With EV93, we obtain for GaYH<sub>4</sub>F<sub>2</sub> in I4/mmm (remark: doubtful) a harmonic average of the effective mass of holes over crystal directions of 0.577 m_0. With TM, we obtain for GaMn<sub>6</sub>Ge in P4/mmm (+2% biaxial strain in the (100) plane) a magnetic moment of 0.4 μB/atom. With SCAN+rVV10, we obtain for Bi<sub>4</sub>Ag<sub>2</sub>Ba<sub>3</sub> in C2/m a calculated energy band gap of 0.0 eV. Calculations on HfMoSn2Se8 in C2/m (-2.25% biaxial strain in the (010) plane, other dimensions held) with r²SCAN+rVV10 yield a density of states N(E) averaged over approximately E<sub>F</sub> ± 0.4 eV of 0.356 states/eV per atom, an electron spin polarization in an energy window around E<sub>F</sub> of 43.71 %, a largest local magnetic moment (spin contribution) of 1.715 Bohr magnetons, a strain energy of 7.989 meV per atom and a mean in-plane stress (negative in compression) of -2.330 GPa.